Calculated properties

1. hydroxylated monoclinic ZrO2(-111), with 4.5 bridging OH per nm², surface Zr atom (bonded to 7 O, and to O of the adsorbate; 1.7 Å below the adsorbate-free surface's top heavy atom) beside intact adsorbed Si(nPr)(OMe)3, coverage 0.75 per nm²: PBEsol ΔSCF on r2SCAN+rVV10 geometries (remark: its lab check passed, but had no case like this; a bond of the surface opens; less sure for a transition metal in a compound) Zr 3d5/2 chemical shift referenced to the substrate's own Zr 3d5/2 line 0.30 eV